compound; space group; method; result
Rb2Al2O9As2; P-1; r²SCAN; ΔE(VB1–VB2) 0.00 eV
In2Mg2Ca3; Immm; r²SCAN; "unscreened Drude plasma energy 3.80 eV; smallest principal Drude plasma energy ħω_p 2.01 eV; lowest plasmon energy ħω_pl 10.86 eV; −Re(ε)/Im(ε) at a wavelength of 633 nm 0.79; absorptance averaged over the solar spectrum in the opaque limit 34 %; visible light transmittance of a 10 nm film 37 %"
Ba4PIBr2; P2/m; HSE; computed band gap including spin-orbit coupling 0.00 eV
Rb4PoSe; P4/mmm; r2SCAN+rVV10; conduction-band effective mass 0.31 m₀
Zn3Ni; P63/mmc; r²SCAN; V/N 13 Å^3/atom
AgGeTe4; P21/m; r2SCAN+rVV10; "average partial charge on silver by Bader partitioning 0.18 e; average partial charge on germanium by Bader partitioning 0.39 e; average partial charge on tellurium by Bader partitioning -0.14 e"
Ag2Ba2Se3; C2/m; r2SCAN+rVV10 shifted to the HSE06 gap; "computed optical absorption onset relative to E_g 0.14 eV; photon energy at which the direct absorption coefficient reaches 10 μm⁻¹ 3.06 eV; absorption coefficient at 589 nm from direct transitions 0.59 per μm; photovoltaic efficiency limit of a 0.5 μm film from direct optical transitions 18.3 %"
Ti12SnSb3; Pmmm; r²SCAN; compression modulus 119 GPa
Al2Cu3Ca; P6/mmm; r²SCAN; "Ca 3d partial density of states at the Fermi level per eV per Ca atom 0.49; Cu 3d partial density of states at the Fermi level per eV per Cu atom 0.078; Al 3p partial density of states at the Fermi level per eV per Al atom 0.40"
MgLaSi; P4/nmm; r²SCAN; "minimum Mg–Si interatomic distance 2.78 angstrom; minimum La–Si interatomic distance 3.23 angstrom"
NiCoGe2; Pmc21; r²SCAN; "zz component of the Co electric-field-gradient tensor in its principal axis system -1.07 ×10²¹ V/m²; Co quadrupolar asymmetry parameter η_Q 0.18; magnitude of e²qQ/h at the Co site 10.8 MHz; highest pure quadrupole resonance frequency of cobalt 2.31 MHz; zz component of the Ni electric-field-gradient tensor in its principal axis system 1.61 ×10²¹ V/m²; Ni quadrupolar asymmetry parameter η_Q 0.45"
AgSeF5; Cc; r²SCAN; "elastic constant C11 28.8 GPa; elastic constant C12 9.4 GPa; elastic constant C13 19.0 GPa; elastic constant C22 19.6 GPa; elastic constant C23 10.4 GPa; elastic constant C33 45.8 GPa"
C21H24O11; P1; r2SCAN+rVV10; V/N 9 Å^3/atom
Cu6PdMg12; Im-3; r²SCAN; "lightness (L*) 93; redness (a*) -1; b* value 2; chroma C* 2"
WCa2BaN4; Pbca; r2SCAN shifted to the HSE06 gap; "refractive index in the long-wavelength limit 2.29; optical dielectric constant 5.24; refractive index n (λ = 589 nm) 2.40; long-wavelength birefringence 0.031; optical anisotropy Δn (589 nm) 0.040; Abbe no. 16"
SnRhNd; P-62m; r²SCAN; "real part of the relative permittivity at 633 nm 10; Im(ε) at 633 nm 19"